Calculated properties

| Crystal | Case | Theory | Remark | Result |
|---|---|---|---|---|
| Mo(110), with half a layer of O in threefold hollows (2×1) | surface Mo atom (bonded to O and 10 Mo, and to N of the adsorbate; 1.0 Å below the adsorbate-free surface's top heavy atom) beside intact adsorbed Sn(NMe2)4, coverage 0.89 per nm² | r²SCAN on r²SCAN+rVV10 geometries | - | ground-state q_Bader(Mo) 0.53 e; QTAIM charge of Mo in the presence of the core hole, including the hole's charge 0.09 e |
| Mo atom occupying an W site in amorphous W4N | mean of the per-site values | r²SCAN | a learned potential made the glass | Bader charge of Mo 0.28 e; volume enclosed by the zero-flux surfaces around Mo 15.1 Å³; atomic magnetic moment of Mo 0.0 μB; distance from Mo to its nearest neighbor 2.37 Å |
| α-cristobalite SiO2(101) with 4.9 Q³ silanols/nm² | Mo atom (in Cl4HMoO; bonded to O and 4 Cl, and to O of the surface) of the adsorbed product of the step O-H* + MoOCl4 → O-MoCl4(OH)*, surface concentration Γ = 0.61 nm⁻² | r²SCAN on r²SCAN+rVV10 geometries | the product may have lower forms; less sure, as electrons probably drifted into a level that the hole pulls down | QTAIM charge of Mo in the presence of the core hole, including the hole's charge 2.12 e; adsorbate Bader electron gain in the core-hole state (overstates charge transfer) 0.39 |
| bare RuAl(110) | Mo atom (in Cl3MoO; bonded to O and 3 Cl, and to 2 Ru of the surface) of reacted MoOCl4 (split into Cl3MoO (on Al and Ru) and Cl (on Al and Ru)), coverage 1.00 per nm² | r²SCAN on r²SCAN+rVV10 geometries | other products may be lower | ground-state q_Bader(Mo) 1.61 e; QTAIM charge of Mo in the presence of the core hole, including the hole's charge 1.18 e; adsorbate Bader electron gain in the core-hole state (overstates charge transfer) 1.23 |